First-principles data

| compound | symmetry | system | method | remark | result |
|---|---|---|---|---|---|
| Si2Ge3C3 | Cm | - | HSE06 hybrid DFT | - | theoretical band gap 1.15 eV |
| hexagonal CuMg5(10-10) slab | P-62m, no. 189 | slab thickness = 18.4 Å | GGA-PBEsol | - | work function Φ 3.45 eV |
| rhombohedral CrS8Sb3 | R-3m, no. 166 | two-dimensional structure, 2L | r2SCAN meta-GGA | - | D(E) averaged from about 0.2 eV below to about 0.2 eV above EF 0.269 states/eV per atom; spin polarization near the Fermi level -4.19 %; maximum atom-resolved spin moment 2.543 Bohr magnetons |
| Sc2IrCoGa4 | Amm2 | - | HISS | - | theoretical band gap 0.00 eV |
| cubic CaF6Zr(001) slab | Fm-3m, no. 225 | slab thickness = 12.8 Å | HISS | - | E_vac − E_VBM 11.92 eV |
| Pb4Cd3S7 | Cm | neutral Cd vacancy (site 3 of 3), 42-atom cell, from the pure elements | r2SCAN+rVV10 | doubtful: it includes the strain energy of another functional's geometry | defect formation enthalpy ΔHf 2.76 eV |
| monoclinic S3SeTe5Y6 | Cm, no. 8 | - | rev-vdW-DF2 | - | formation enthalpy -1.68 eV/atom |
| hexagonal C2GeTi4Zn | P-6m2, no. 187 | fluorine-on-carbon substitution, site fraction 1/8 | optPBE-vdW | doubtful: it includes the strain energy of another functional's geometry | substitutional energy -1.20 eV |
| tetragonal GeTiY(100) slab | I4/mmm, no. 139 | slab thickness = 6.0 Å | r2SCAN meta-GGA | - | average nearest-neighbor distance ⟨dNN⟩ 2.811 angstrom; height difference between the highest and lowest nuclei in the film 4.273 angstrom; smallest interatomic separation 2.724 angstrom |
| trigonal AgCo | P-3m1, no. 164 | - | GGA-PBEsol | - | D(E) averaged from about 0.4 eV below to about 0.4 eV above EF 0.915 states/eV per atom; spin polarization near the Fermi level -66.02 %; maximum atom-resolved spin moment 1.787 Bohr magnetons |
| half-Heusler CoGeV | - | neutral vanadium on the cobalt site, calculated in a cell of 24 atoms | GW (G₀W₀@r2SCAN) | - | theoretical maximum gap around the Fermi energy 0.231 eV; theoretical ε(lowest unoccupied) − ε(highest occupied) 0.231 eV |
| tetragonal Ag8Sn | I4/mmm, no. 139 | lead-on-silver substitution (next to 10 Ag and 2 Sn), site fraction 1/24 | DFT-LDA | - | D(E) averaged from about 0.4 eV below to about 0.4 eV above EF 0.276 states/eV per atom |
| tetragonal Co4Sc5Sn(110) slab | P4/mmm, no. 123 | slab thickness = 6.5 Å | r2SCAN meta-GGA | doubtful | spin polarization near the Fermi level -24.59 %; maximum atom-resolved spin moment 1.517 Bohr magnetons |
| hexagonal CrMo2N4W(11-20) slab | P-6m2, no. 187 | slab thickness = 5.6 Å | HSE03+SOC | doubtful | D(E) averaged from about 0.2 eV below to about 0.2 eV above EF 0.387 states/eV per atom |
| 211 MAX phase AlCNb2 | - | magnesium-on-aluminum substitution, 12.5% Mg doping | r2SCAN+D3(BJ)-ATM+SOC | - | D(E) averaged from about 0.4 eV below to about 0.4 eV above EF 0.350 states/eV per atom |
| hexagonal AgBaBi | P-6m2, no. 187 | neutral bismuth vacancy, calculated in a cell of 24 atoms | r2SCAN meta-GGA | - | D(E) averaged from about 0.4 eV below to about 0.4 eV above EF 0.269 states/eV per atom |
| tetragonal CaMgSb(100) slab | I4/mmm, no. 139 | slab thickness = 4.4 Å | PET-OMat-S (machine-learned potential) | - | surface formation energy 0.66 J m-2 |
| tetragonal Nb4Sn3(101) slab | I4/mmm, no. 139 | slab thickness = 7.0 Å | r2SCAN meta-GGA | - | surface formation energy 1.74 J m-2 |
| MgCd3Hg3S7 | P1 | Al substituting for Hg (site 1 of 3), 1 in 6 | GGA-PBEsol | - | substitutional energy -1.44 eV |
| NiAs-type NbS | - | - | DFT-LDA | doubtful: it includes the strain energy of another functional's geometry | formation enthalpy -1.22 eV/atom |
| K4AgAu3C8 | Fmmm | - | HSE06 hybrid DFT | - | Au–neighbour distance averaged over the 2 closest atoms 1.965 angstrom |
| tetragonal Al4Au3SbSr2 | P-4m2, no. 115 | zinc-on-gold substitution (4-fold site), site fraction 1/12 | GGA-PBEsol | - | substitutional energy 0.80 eV |
| cubic CoV3 | Pm-3n, no. 223 | bismuth-on-vanadium substitution, site fraction 1/24 | r2SCAN+rVV10 | - | substitutional energy 2.27 eV |
| RuZn3 | I4/mmm | - | BEEF-vdW | - | D(E) averaged from about 0.2 eV below to about 0.2 eV above EF 0.454 states/eV per atom |
| tetragonal Ge3HfLa2Rh4 | P-4m2, no. 115 | neutral germanium vacancy (4-fold site), calculated in a cell of 30 atoms | GGA-PBEsol | - | D(E) averaged from about 0.4 eV below to about 0.4 eV above EF 0.558 states/eV per atom |
| rhombohedral HKS(11-20) slab | R3m, no. 160 | slab thickness = 7.4 Å | HISS | - | E_vac − E_VBM 5.80 eV |
| LaRhPdIn2 | P4/nmm | (100) surface, 4.5 Å film | GGA-PBEsol | - | D(E) averaged from about 0.2 eV below to about 0.2 eV above EF 0.575 states/eV per atom |
| Ba7CaSr4 | - | slab model of the (10-10) surface, thickness ≈ 12 Å, indices referred to the ordered cell, K substituted for the outermost Ba | GGA-PBEsol | - | average nearest-neighbor distance ⟨dNN⟩ 4.022 angstrom; thickness between the outermost atoms 10.63 angstrom; nearest-neighbour distance from a substitution site to the rest of the slab 4.090 angstrom |
| rhombohedral NiPd5 | R32, no. 155 | - | MEAM (force field) | - | frequency of the lowest Γ-point optical mode (negative values denote imaginary frequencies) 90.24 cm^-1 |
| cubic CoFeTaTi | F-43m, no. 216 | neutral tantalum vacancy, calculated in a cell of 32 atoms | PBEsol+DMFT | - | largest lasting magnetic moment of any d shell in the paramagnetic regime 0.690 Bohr magnetons; largest instantaneous d-electron local moment 1.781 Bohr magnetons |
| rhombohedral BiIPb2 | R-3m, no. 166 | - | r2SCAN meta-GGA | - | lattice parameter a 4.716 angstrom; cell parameter along the c axis 23.49 angstrom; theoretical density 8.262 g/cm³; average nearest-neighbor distance ⟨dNN⟩ 3.281 angstrom; I–neighbour distance averaged over the 6 closest atoms 3.519 angstrom |
| orthorhombic C2Ge6Si7Sn | Imm2, no. 44 | - | r2SCAN meta-GGA | - | lattice parameter a 7.536 angstrom; b-axis length 7.585 angstrom; cell parameter along the c axis 10.65 angstrom |